DFT-LDA predicts that AuC₄N₃ in Ima2 (remark: doubtful) has a mean electron mass of 2.67 electron masses. r2SCAN+D3(BJ) predicts that Ca2Mg2AsS2Cl in Imm2 has a mean electron mass of 0.46 electron masses. r²SCAN gives ZnMg₃KPAs₂ in Pmm2 (remark: doubtful) a mean electron mass of 0.25 electron masses. r2SCAN+rVV10 gives Bi₄S₃OCl₄ in P3m1 (remark: doubtful) a mean electron mass of 0.71 electron masses. r2SCAN+rVV10 predicts that CdPb₄S₄Se in R3m (remark: doubtful) has a mean electron mass of 0.18 electron masses. GGA-PBEsol gives Pb₂Cd₂S₃Se in Pmm2 a mean electron mass of 0.33 electron masses. r2SCAN+rVV10 gives Be₆CdS₇ in R3m a mean electron mass of 0.42 electron masses. r²SCAN gives Bi₃AuCu₂Ba₆ in Immm (remark: doubtful) a mean electron mass of 0.16 electron masses. GGA-PBEsol predicts that MgLi₂GeSeS₃ in P1 (remark: doubtful) has a mean electron mass of 0.71 electron masses. GGA-PBEsol predicts that ZnSr₂O₃ in Immm has a mean electron mass of 0.33 electron masses. GGA-PBEsol predicts that FeTaO4 in F222 (remark: doubtful) has a mean electron mass of 8.70 electron masses. GGA-PBEsol predicts that MgSiP₂O₈ in C2/m has a mean electron mass of 0.47 electron masses. r²SCAN predicts that ordered Sc₀.₆₂₅In₀.₃₇₅N in Pmmm has a mean electron mass of 0.37 electron masses. r2SCAN+rVV10+SOC predicts that KTlS in P21/m has a mean electron mass of 0.42 electron masses. GGA-PBEsol gives H₄SnNI₃ in R3 a mean electron mass of 0.32 electron masses. r²SCAN predicts that Ga2B2P3Sb in R3m has a mean electron mass of 0.22 electron masses. r²SCAN gives YCsTe₂ in P6₃/mmc a mean electron mass of 0.49 electron masses. r²SCAN predicts that MgLiCsTe₂ in C2/m has a mean electron mass of 0.29 electron masses. GGA-PBEsol gives HfSn₂SiO₈ in C2/m a mean electron mass of 0.30 electron masses. PBEsol+D3(BJ) predicts that CdMgSeS in Pc has a mean electron mass of 0.16 electron masses. r²SCAN predicts that Sn₂HgMgAsP₃ in P1 has a mean electron mass of 0.07 electron masses. DFT-LDA gives BiNa₂OF₅ in I4mm a mean electron mass of 0.63 electron masses. r²SCAN gives MgCdZnS3 in P63mc a mean electron mass of 0.20 electron masses. WC gives InCsS₂ in R-3m a mean electron mass of 0.20 electron masses. r²SCAN gives PtSnO₄ in I4₁md a mean electron mass of 0.46 electron masses. GGA-PBEsol gives Al₂Ga₂PSb₃ in Fmm2 a mean electron mass of 0.13 electron masses. r2SCAN+D3(BJ) gives LuScO2BrCl in Pmm2 (remark: doubtful) a mean electron mass of 2.51 electron masses. GGA-PBEsol gives Ga₂InSc₂N₅ in C2/m a mean electron mass of 0.54 electron masses. r2SCAN+D3(BJ) gives MoW₃S₄O₄ in Pm a mean electron mass of 0.60 electron masses. MVS gives Sn₃Si₂Ge in Imm2 (remark: doubtful) a mean electron mass of 0.27 electron masses. r²SCAN predicts that Au₂Cs₃Cl in Immm has a mean electron mass of 0.55 electron masses. PBEsol+D3 gives CdBeSe₂ in I-42d a mean electron mass of 0.15 electron masses.